DFT results

(100) tetragonal Co2PdNi surface (space group I-4m2), 7.3 Å film by r²SCAN → magnetic moment per atom 1.28 μB per atom
Pt4Ni4Ga, (100)-oriented film, about 8 Å thick (on the ordered crystal's own axes) by PBEsol (remark: doubtful) → magnetic moment per atom 0.32 μB per atom
monoclinic Co2Ni8Zn (space group C2/m) by PBEsol → magnetic moment per atom 0.69 μB per atom
tetragonal Fe2Co2Ni (space group I4mm) by r²SCAN+rVV10 → magnetic moment per atom 2.00 μB per atom
MgCo3Al2, (110)-oriented film, about 8 Å thick, with Tl for the outermost Al by PBEsol → magnetic moment per atom 0.39 μB per atom
orthorhombic CoCuPt2NiAl5 (space group Amm2) by HSE12 → magnetic moment per atom 0.16 μB per atom
tetragonal Mn3Ni2 (space group P4/mmm) by PBEsol (remark: doubtful) → magnetic moment per atom 1.82 μB per atom
thortveitite-type manganese(II) pyroarsenate by BLYP+U (remark: not the ground state) → magnetic moment per atom 0.91 μB per atom
gadolinium(III) oxide (Gd2O3), (11-20)-oriented film, about 7 Å thick, with Ga for the outermost Gd by r²SCAN → magnetic moment per atom 1.40 μB per atom
Li2ReI6 (space group P-31m) by r²SCAN+rVV10 (remark: not the ground state) → magnetic moment per atom 0.33 μB per atom
rhombohedral Co2PdNi2 (space group R-3m) by r²SCAN → magnetic moment per atom 1.11 μB per atom
tetragonal Fe2Co5RuGa8 (space group I4/mmm) by BEEF-vdW → magnetic moment per atom 0.23 μB per atom
platinum monoboride (PtB), (100)-oriented film, about 8 Å thick, with Co for the outermost Pt by HSE06 → magnetic moment per atom 0.46 μB per atom
tetragonal V2Co5Ni (space group I4/mmm) by BEEF-vdW (remark: doubtful) → magnetic moment per atom 0.31 μB per atom
(001) tetragonal CoGaGe surface (space group P4/nmm), 10.9 Å film by LDA → magnetic moment per atom 0.13 μB per atom
(100) tetragonal SmCuSb2 surface (space group P4/nmm), 4.3 Å film by PBEsol → magnetic moment per atom 1.45 μB per atom
(11-20) trigonal TlCrVI6 surface (space group P312), 3.5 Å film by PBEsol → magnetic moment per atom 0.67 μB per atom
rhombohedral CoNi3Cu3 (space group R3m) by r²SCAN → magnetic moment per atom 0.55 μB per atom
orthorhombic MnPd5Ni6 (space group Pmm2) by BLYP → magnetic moment per atom 0.74 μB per atom
(11-20) trigonal InZnVF6 surface (space group P312), 5.3 Å film by PBEsol+U → magnetic moment per atom 0.22 μB per atom
(100) tetragonal LaPdMnGe2 surface (space group I-4m2), 8.5 Å film by HSE06 → magnetic moment per atom 0.83 μB per atom
CrSCl (space group P3m1), sheet, 3 layers by PBEsol+SOC → magnetic moment per atom 1.00 μB per atom
monoclinic IrPtCo6Ni2 (space group Pm) by HSEsol → magnetic moment per atom 1.43 μB per atom
rhombohedral Lu6IrO12 (space group R-3) by PBEsol → magnetic moment per atom 0.16 μB per atom
orthorhombic KRbMnF5 (space group Pmmm) by LDA+U → magnetic moment per atom 0.50 μB per atom
cubic TiVRuSn (space group F-43m) by PBEsol → magnetic moment per atom 0.72 μB per atom
hexagonal manganese dibromide (MnBr2) (space group P63mc), ultrathin sheet, 3 layers by HSE06 → magnetic moment per atom 1.67 μB per atom
trigonal CrGa2S4 (space group P-3m1), ultrathin sheet, 1 layer by LDA → magnetic moment per atom 0.29 μB per atom
FeCo4Pd3Pt2 (space group Pmmm) by r²SCAN-L → magnetic moment per atom 1.23 μB per atom
monoclinic Co2Ag2Cu (space group C2/m) by HSE12s → magnetic moment per atom 0.87 μB per atom
β-RbCrCl3 (space group C2/m), (110) surface, 12.0 Å film by PBEsol (remark: not the ground state) → magnetic moment per atom 0.80 μB per atom
CeAl, (110)-oriented film, about 9 Å thick, with Y for the outermost Ce by rVV10 → magnetic moment per atom 0.29 μB per atom